{"formula": "amorphous TiO2 with 4.1 OH per nm²", "case": "dichlorobis(cyclopentadienyl)hafnium adsorbed, 1.46 nm² cell, gas at 10 Pa", "xc": "transition-state theory on r2SCAN+rVV10", "remark": "not checked against measurements; one patch of a glass that a learned potential made", "log10 θ_mol,eq (fractional, non-reactive) at 250 °C": -2.5}
{"formula": "a Si dangling bond (backed by two C and one N) near the interface of nitrided SiO2 on 4H-SiC(11-20)", "case": "0.6 Å into the 4H-SiC from interface 1, total charge 0, reaction: Si• + HF → Si-F + H", "xc": "r2SCAN", "remark": "one path at one site in one model; the products have a lower arrangement; not checked against measurements", "Ea,rev [eV]": 1.12, "reaction energy (negative = exothermic) [eV]": -0.39}
{"formula": "the gas-phase dissociative electron attachment e⁻ + Lu(OH)3 → Lu(OH)2 + OH⁻", "xc": "ωB97M-V//ωB97X-D3(BJ)", "remark": "not checked against measurements", "thermochemical threshold Eth(0 K) [eV]": 3.48}
{"formula": "zircon-type HfSiO4", "case": "oxygen–silicon divacancy, most stable configuration of each charge state", "xc": "r2SCAN", "remark": "not checked against measurements", "minimum principal component of the elastic dipole tensor, charge state -2, Fermi level at the valence band maximum (positive for expansion) [eV]": 4.0, "intermediate principal value of the force dipole tensor (elastic dipole, positive for dilation of the crystal) in the -2 charge state, EF at the valence band top [eV]": 5.9, "maximum eigenvalue of the elastic dipole tensor Pij for q = -2 and EF = E_VBM (positive = expansive) [eV]": 15.3}
{"formula": "H3PO4-assisted hydrolysis of the Si–N bond in the silicon nitride cluster model Si(NH2)(OH)2-N(SiH3)2 in aqueous solution", "case": "3 additional explicit water molecules, 1 M etchant, associative mechanism", "xc": "PBE0-D3(BJ)/SMD//B3LYP-D4", "remark": "this method missed its lab check; the change with temperature is unreliable; ωB97M-V's Si-N barriers are far below those from measured etch rates", "log₁₀(k_TST/s⁻¹) per bond (80 °C, [etchant] = 1 M)": 7.8, "log₁₀(k_TST/s⁻¹) per bond (160 °C, [etchant] = 1 M)": 7.3}
{"formula": "B in place of one Al atom in the top plane of the Al/Co-terminated CoAl(110) surface", "xc": "RPBE on rescaled rev-vdW-DF2 geometries", "remark": "the same calculation in rev-vdW-DF2 missed its lab check on pure metals", "substitution energy of B for Al (B referenced to gas-phase BH3 minus 3/2 H2, Al to solid Al) [eV]": 0.85, "seg. energy (ref. like site at depth 4.1 Å, negative favors this site) [eV]": -0.24}
{"formula": "amorphous In-Zn oxide (In:Zn = 1:1)", "case": "O atom (neighbours In at 2.05 Å (which has 5 O), In at 2.09 Å (5 O), In at 2.17 Å (6 O); 2.53 Å from the defect) at an O vacancy holding one H (charge +1; as H on metal; the missing O was bonded to 4 In; nearest metals In at 2.1 Å, In at 2.2 Å, In at 2.2 Å, In at 2.4 Å and Zn at 3.5 Å)", "xc": "HSE06 ΔSCF on r2SCAN geometries", "remark": "not checked against measurements; a learned potential made the glass; without the cell's charged background, about 0.2 eV higher per unit of positive charge", "O 1s binding energy relative to the average for oxygen in the defect-free film [eV]": -0.02}
{"formula": "sublimation Cu4(C6H15SSi)4(s) → Cu4(C6H15SSi)4(g) (C6H15SSi has SMILES CC(C)(C)[Si](C)(C)[S-])", "case": "molecular solid, space group: P-1, formula units per primitive cell: 2", "xc": "PBE0-D4//rev-vdW-DF2", "remark": "the same calculation in rev-vdW-DF2 missed its lab check on differences between like compounds", "energy of sublimation in the static-lattice approximation [kJ/mol]": 190.1, "latent heat of sublimation at 298 K, estimated by subtracting 2RT from the static energy [kJ/mol]": 185.1, "D4 dispersion contribution to the static sublimation energy [kJ/mol]": 225.6}